DFT results

According to r2SCAN+U, KCa6V4O17 [C2/m] has a crystallographic density D_x of 2.97 g/cc and an energy relative to the most stable decomposition products of 97 meV/atom.
According to r2SCAN, CoRuAlSi [F-43m] has a crystallographic density D_x of 7.58 g/cc, an energy relative to the most stable decomposition products of 47 meV/atom, a cohesive energy of the solid of 5.41 eV/atom and a density of states at the Fermi level of 0.25 per eV per atom.
At the r2SCAN level, Bi4O7 [P-1] shows a crystallographic density D_x of 9.15 g/cc, an energy relative to the most stable decomposition products of -13 meV/atom and a cohesive energy of the solid of 3.83 eV/atom.
At the r2SCAN+rVV10 level, GaHfSe3 [P6_3/mmc] shows a crystallographic density D_x of 6.48 g/cc, an energy relative to the most stable decomposition products of 0 meV/atom and a cohesive energy of the solid of 4.76 eV/atom.
According to r2SCAN, Y3InAs2Te2 [P6_3/mmc] has a crystallographic density D_x of 5.70 g/cc, an energy relative to the most stable decomposition products of 29 meV/atom, a cohesive energy of the solid of 4.60 eV/atom and a density of states at the Fermi level of 0.10 per eV per atom.
At the r2SCAN+rVV10 level, tungsten difluoride dioxide (WO2F2) [P-1] shows a crystallographic density D_x of 6.24 g/cc and a cohesive energy of the solid of 5.78 eV/atom.
According to r2SCAN, PtCd3 [Pm-3m] has a crystallographic density D_x of 11.95 g/cc, an energy relative to the most stable decomposition products of 74 meV/atom, a cohesive energy of the solid of 2.45 eV/atom and a density of states at the Fermi level of 0.29 per eV per atom.
At the r2SCAN+D4 level, SiSe2 [C2/c] shows a crystallographic density D_x of 3.79 g/cc and an energy relative to the most stable decomposition products of 26 meV/atom. Measurements on SiSe2 (phase not stated) find a density of 3.665 g/cm³.
According to r2SCAN, NiIr11PtCdSn12Bi2 [R3m] has a crystallographic density D_x of 12.66 g/cc, an energy relative to the most stable decomposition products of 31 meV/atom, a cohesive energy of the solid of 4.99 eV/atom and a density of states at the Fermi level of 0.39 per eV per atom.
At the r2SCAN level, Y2ScIrW2O12 [P2_1] shows a crystallographic density D_x of 7.51 g/cc, an energy relative to the most stable decomposition products of 33 meV/atom and a cohesive energy of the solid of 6.67 eV/atom.
At the HSE06 level, Ca5Y2O7 [I4/mmm] shows a crystallographic density D_x of 4.24 g/cc and an energy relative to the most stable decomposition products of 96 meV/atom.
At the r2SCAN level, double perovskite strontium aluminum tantalate [Fm-3m] shows a crystallographic density D_x of 6.74 g/cc, an energy relative to the most stable decomposition products of -55 meV/atom and a cohesive energy of the solid of 6.59 eV/atom.
At the r2SCAN level, Pt3Cu4Be16Ge [I-42m] shows a crystallographic density D_x of 7.73 g/cc, an energy relative to the most stable decomposition products of 52 meV/atom, a cohesive energy of the solid of 4.37 eV/atom and a density of states at the Fermi level of 0.13 per eV per atom.
At the r2SCAN level, Cs2MnReN4 [Cmc21] shows a crystallographic density D_x of 5.50 g/cc, an energy relative to the most stable decomposition products of 76 meV/atom and a cohesive energy of the solid of 4.35 eV/atom.
According to r2SCAN+rVV10, InZrTe2 [R-3m] has a crystallographic density D_x of 6.60 g/cc, an energy relative to the most stable decomposition products of 110 meV/atom, a cohesive energy of the solid of 4.10 eV/atom and a density of states at the Fermi level of 0.59 per eV per atom.
At the r2SCAN level, RbCu3Te2 [P-3m1] shows a crystallographic density D_x of 4.64 g/cc, an energy relative to the most stable decomposition products of 106 meV/atom and a cohesive energy of the solid of 3.15 eV/atom.